Computed values

single hydrogen atom at an oxygen vacancy site in amorphous In-Ga-Zn oxide, cation ratio In:Ga:Zn = 3:1:2, -1 charge state, H–Ga and H–In bond lengths 1.64 and 2.16 Å, shortest H···O distance 2.42 Å | DFT (r2SCAN) (remark: a learned potential made the glass; this method's wavenumbers just missed their lab check) | top harmonic frequency among the H vibrations 1578 cm^-1 | Bader atomic charge of H -0.48 e